Simulation summary

* RuCoNiSi6 [Imm2]: MACE-MPA-0 (machine-learned potential) (remark: without LO-TO splitting) maximum zone-center phonon frequency (no LO-TO splitting) 372 1/cm